First-principles data

Within r²SCAN, CaMgIn (P4/nmm) is found to have an interband ε2 (0.5 eV) of 38, an interband ε2 (0.75 eV) of 20, an interband ε2 (1 eV) of 15, an interband ε2 (1.25 eV) of 27, an interband ε2 (1.5 eV) of 29 and an interband ε2 (2 eV) of 20. Within r²SCAN, Co2ScGe (Fm-3m) is found to have an interband ε2 (0.5 eV) of 15, an interband ε2 (0.75 eV) of 13, an interband ε2 (1 eV) of 18, an interband ε2 (1.25 eV) of 16, an interband ε2 (1.5 eV) of 16 and an interband ε2 (2 eV) of 19. ZnRh2Ta (Fm-3m) was studied in r²SCAN, where its interband ε2 (0.5 eV) equals 15, its interband ε2 (0.75 eV) equals 34, its interband ε2 (1 eV) equals 36, its interband ε2 (1.25 eV) equals 27, its interband ε2 (1.5 eV) equals 15 and its interband ε2 (2 eV) equals 16. Within r²SCAN, ZrNi2ZnAl4 (I4/mmm) is found to have an interband ε2 (3 eV) of 17 and an interband ε2 (5 eV) of 12. Sn3CuNb12 (Pmmm) was studied in r²SCAN, where its interband ε2 (3 eV) equals 19 and its interband ε2 (5 eV) equals 9.8. PtSc2Si2 (P4/mbm) was studied in r²SCAN, where its interband ε2 (0.5 eV) equals 34, its interband ε2 (0.75 eV) equals 20, its interband ε2 (1 eV) equals 14, its interband ε2 (1.25 eV) equals 15, its interband ε2 (1.5 eV) equals 15 and its interband ε2 (2 eV) equals 17. Within r²SCAN, GaZnPd2Sr (I-4m2) is found to have an interband ε2 (3 eV) of 7.3 and an interband ε2 (5 eV) of 3.3. W3Ta (P4/mmm) was studied in r²SCAN, where its interband ε2 (0.5 eV) equals 40, its interband ε2 (0.75 eV) equals 29, its interband ε2 (1 eV) equals 29, its interband ε2 (1.25 eV) equals 31, its interband ε2 (1.5 eV) equals 30 and its interband ε2 (2 eV) equals 21. Within r²SCAN, CaPdZn3 (Cmcm) is found to have an interband ε2 (3 eV) of 5.2 and an interband ε2 (5 eV) of 4.5. HgPdSm (P-62m) was studied in r²SCAN, where its interband ε2 (0.5 eV) equals 83, its interband ε2 (0.75 eV) equals 60, its interband ε2 (1 eV) equals 33, its interband ε2 (1.25 eV) equals 23, its interband ε2 (1.5 eV) equals 15 and its interband ε2 (2 eV) equals 15. Hf5YN6 (C2/m) was studied in r²SCAN, where its interband ε2 (0.5 eV) equals 38, its interband ε2 (0.75 eV) equals 9.9, its interband ε2 (1 eV) equals 4.1, its interband ε2 (1.25 eV) equals 2.2, its interband ε2 (1.5 eV) equals 1.3 and its interband ε2 (2 eV) equals 0.66. NbTi2Ge2 (P4/mbm) was studied in r²SCAN, where its interband ε2 (0.5 eV) equals 51, its interband ε2 (0.75 eV) equals 35, its interband ε2 (1 eV) equals 36, its interband ε2 (1.25 eV) equals 30, its interband ε2 (1.5 eV) equals 25 and its interband ε2 (2 eV) equals 20. Within r²SCAN, GaFe2Ti3 (P4/mmm) is found to have an interband ε2 (3 eV) of 19 and an interband ε2 (5 eV) of 9.6. In3Pd2Ca2 (C2/m) was studied in r²SCAN, where its interband ε2 (3 eV) equals 8.2 and its interband ε2 (5 eV) equals 5.1. SrAu10Ga2 (Fmmm) was studied in r²SCAN, where its interband ε2 (3 eV) equals 6.7 and its interband ε2 (5 eV) equals 4.9. Within r²SCAN, Ru2Ca2C3 (P21/c) is found to have an interband ε2 (3 eV) of 13 and an interband ε2 (5 eV) of 7.3. Within r²SCAN, Ir5RuV4 (P4/mmm) is found to have an interband ε2 (0.5 eV) of 96, an interband ε2 (0.75 eV) of 56, an interband ε2 (1 eV) of 42, an interband ε2 (1.25 eV) of 39, an interband ε2 (1.5 eV) of 36 and an interband ε2 (2 eV) of 33. Within r²SCAN+rVV10, NiTaSe3 (Ama2) is found to have an interband ε2 (0.5 eV) of 24, an interband ε2 (0.75 eV) of 21, an interband ε2 (1 eV) of 14, an interband ε2 (1.25 eV) of 11, an interband ε2 (1.5 eV) of 8.3 and an interband ε2 (2 eV) of 11. ZnIr5Hf4 (P4/mmm) was studied in r²SCAN, where its interband ε2 (3 eV) equals 15 and its interband ε2 (5 eV) equals 14. Within r²SCAN, AlAuBaGe2 (I4mm) is found to have an interband ε2 (0.5 eV) of 84, an interband ε2 (0.75 eV) of 23, an interband ε2 (1 eV) of 18, an interband ε2 (1.25 eV) of 21, an interband ε2 (1.5 eV) of 19 and an interband ε2 (2 eV) of 12. Within r²SCAN, BaPtCu (P-6m2) is found to have an interband ε2 (3 eV) of 12 and an interband ε2 (5 eV) of 5.8. Within r²SCAN, AgRhLa2 (R-3m) is found to have an interband ε2 (0.5 eV) of 69, an interband ε2 (0.75 eV) of 34, an interband ε2 (1 eV) of 28, an interband ε2 (1.25 eV) of 27, an interband ε2 (1.5 eV) of 21 and an interband ε2 (2 eV) of 16. Cu2RhY3 (P4/mmm) was studied in r²SCAN, where its interband ε2 (0.5 eV) equals 82, its interband ε2 (0.75 eV) equals 36, its interband ε2 (1 eV) equals 25, its interband ε2 (1.25 eV) equals 15, its interband ε2 (1.5 eV) equals 10 and its interband ε2 (2 eV) equals 8.3. AuAgNb (P4/nmm) was studied in r²SCAN, where its interband ε2 (3 eV) equals 13 and its interband ε2 (5 eV) equals 6.9. SnMnO4 (I-4m2) was studied in r²SCAN+U, where its interband ε2 (3 eV) equals 3.5 and its interband ε2 (5 eV) equals 3.7. ZnAuPd2Sc4 (R-3m) was studied in r²SCAN, where its interband ε2 (3 eV) equals 6.9 and its interband ε2 (5 eV) equals 10. Within r²SCAN+rVV10, La4RuSeS2 (P2/m) is found to have an interband ε2 (3 eV) of 9.4 and an interband ε2 (5 eV) of 8.4. Within r²SCAN, AlGaRh4Sc2 (P4/mmm) is found to have an interband ε2 (3 eV) of 13 and an interband ε2 (5 eV) of 15. SnZn3 (P-1) was studied in r²SCAN, where its interband ε2 (3 eV) equals 19 and its interband ε2 (5 eV) equals 3.2. BiSn3In12 (P4/mmm) was studied in r²SCAN, where its interband ε2 (3 eV) equals 6.7 and its interband ε2 (5 eV) equals 1.4. Within r²SCAN, Ir2CoV (P4/mmm) is found to have an interband ε2 (3 eV) of 28 and an interband ε2 (5 eV) of 8.4. Sc2Rh5Sn (Pbam) was studied in r²SCAN, where its interband ε2 (0.5 eV) equals 90, its interband ε2 (0.75 eV) equals 50, its interband ε2 (1 eV) equals 34, its interband ε2 (1.25 eV) equals 20, its interband ε2 (1.5 eV) equals 18 and its interband ε2 (2 eV) equals 26.